Simulation summary

Cs3AgCl4 (space group Pm-3m) | MACE-MPA-0 (machine-learned potential) (remark: doubtful: the cell and its end members may not have kept one structure) | enthalpy of mixing ΔH_mix from the Fm-3m end members CsCl and AgCl 133.1 meV per atom